Simulation summary

When near-interface V_S, amorphous HfO2 on 1L WS2 (1.5 Å inside the 1L-WS2 from interface 1, site with 3 bonds to W) is calculated with HSE06+D3(BJ) (remark: one site in one model; one charge is only metastable; this method missed its lab check), the -1/-2 transition energy above the valence-band top of single-layer WS2 is 2.16 eV, the transition level below conduction band of monolayer WS2 (-1/-2) is -0.09 eV, the trap energy E_T − E_V for the -1/-2 transition, with respect to the a-HfO2 valence band is 3.41 eV and the (-1/-2) charge transition level below the CBM of amorphous HfO2 is 2.14 eV.